r²SCAN gives Mo on Ga's site in β-Ga2O3 (space group C2/m) (on the Ga site with 4 O neighbours at a mean 1.84 Å, net spin 0 μB at charge +3 and 1 μB at charge +2, in a metastable form at charge +2) (remark: such energies were too low in their lab check) a vertical emission energy for radiative electron capture at charge state +3 of 0.81 eV.
RPBE//r2SCAN+rVV10 gives the etch step (*Ge)GeH3 → *GeH + GeH2(g) (GeH2 leaving; once the site has reacted with 2 H2) on (2×1)-reconstructed Si₀.₅Ge₀.₅(100) surface with each dimer atom terminated by one hydrogen atom (1.22 nm² cell) (remark: r2SCAN+rVV10 missed its lab check on desorption; may include the relief of strain in an etched pit; one random arrangement of the alloy) a reaction energy for infinitely separated products of 1.39 eV.
harmonic transition-state theory on rev-vdW-DF2 gives the reaction Ir(hfac)(CO)2* + O* → Ir(CF3C(O)CC(CF3)O)(CO)2* + OH* on Ir(211) precovered with 5.5 O per nm² (1.82 nm² cell, hfac: hexafluoroacetylacetonate) (remark: this method missed its lab check on clean surfaces' barriers; the layer rearranges into a higher form than its reference, and a lower one may exist; the search may have missed a lower arrangement of the layer; may be too fast, as any rise to the separated fragments isn't counted) a lg(kf/s⁻¹) at 200 °C, site-normalised, unit coverages of 4.8, a lg(kf/s⁻¹) at 300 °C, site-normalised, unit coverages of 6.3 and a lg(kf/s⁻¹) at 400 °C, site-normalised, unit coverages of 7.3.
HSE predicts that B on C's site next to Be on Si's site in 4H-SiC (space group P63mc) (4H polytype, charge -2, spin 1/2, on the hexagonal site of Si and the quasi-cubic site of C, about Cs symmetry, nucleus: Be with 3 C at 1.85 Å and 1 B at 2.12 Å, part of the defect, 2.12 Å from the atom with the most spin) has a p-projected spin magnetization within the atom's PAW sphere of 0.072 electrons.
r2SCAN+rVV10//rev-vdW-DF2 predicts that RuCl₂(CO)₃ on C₂H₅-covered, Al-terminated RuAl(100) (C₂H₅ coverage 3.7 nm⁻²) (1.07 nm² cell) (remark: the same calculation in rev-vdW-DF2 missed its lab check on clean surfaces; the layer rearranges into a higher form than its reference, and a lower one may exist) has an adsorption energy E_ads (negative = bound) of -3.71 eV.
harmonic transition-state theory on RPBE//rev-vdW-DF2 predicts that the step CH₃CH(CH₃)OH* → CH₃CH(CH₂)OH* + H* on p-cymene-precovered Ru(0001) (0.6 p-cymene/nm²) (1.59 nm² cell, cymene: p-cymene) (remark: any barrier to entering the layer is left out; may be too fast, as any rise to the separated fragments isn't counted) has a log10 of the reactive sticking coefficient at 300 °C, neglecting site blocking by the layer of -13.4.
r2SCAN+rVV10 gives Ag-doped polar orthorhombic Hf₀.₅Zr₀.₅O₂ (Pca2₁) with Ag on 6.25% of cation sites and charge-compensating vacancies on 4.69% of O sites (stress-free, one quasi-random Hf15Zr15Ag2O61 cell, uniform polarization reversal with oxygen crossing the cation planes, through Pbcm) a transition-state volume per cation of 33.28 Å3 and a calculated band gap (at the transition state) of 2.71 eV.
HSE06 on r2SCAN geometries predicts that an In atom (neighbours O at 2.09, 2.09, 2.10, 2.12 and 2.27 Å; nearest metal Zn at 3.25 Å; 4.39 Å from the defect) at an O vacancy holding one H (charge 0; as H on metal; the missing O was bonded to 1 In, 2 Ga and 1 Zn; nearest metals Ga at 1.9 Å, Zn at 2.1 Å, Ga at 2.5 Å, In at 2.7 Å and Ga at 3.3 Å) in amorphous In-Ga-Zn oxide (In:Ga:Zn = 2:3:1) (remark: a learned potential made the glass; it may ionize in a larger cell; this form is never the stable one in HSE06) has a spin-up minus spin-down s-electron count in the atomic PAW sphere of 0.012 electrons, a p-projected spin density integrated over the atomic PAW sphere of 0.004 electrons and a d spin density integrated over the atom's PAW sphere of 0.000 electrons.